Calculated properties

## LaFeIrSi₂ [I4̄m2], (100) surface plane, 12.2 Å film
BLYP results
remark: doubtful
vacuum work function: 3.20 eV

## rutile CrO₂ [P4₂/mnm], (100) surface plane, 8.8 Å film
vdW-DF-cx results
vacuum work function: 5.98 eV

## W₂Se₃Te, sheet
PBEsol results
remark: doubtful
vacuum work function: 4.95 eV

## PdAuNiSn₂ [P3m1], (112̄0) surface plane, 8.7 Å film
HSE06 results
vacuum work function: 4.58 eV

## Nb₃Ru₄Al [P4/mmm], (110) surface plane, 10.8 Å film
HSE06 results
vacuum work function: 4.46 eV

## V₄Mo₃ [R3̄m], (0001) surface plane, 6.2 Å film
r2SCAN results
vacuum work function: 3.83 eV

## YPd₂Ga [Pnma], (110) surface plane, 7.6 Å film
WC results
vacuum work function: 3.99 eV

## Nb₂WTiC₄ [R3m], (112̄0) surface plane, 4.6 Å film
HSE06 results
vacuum work function: 4.12 eV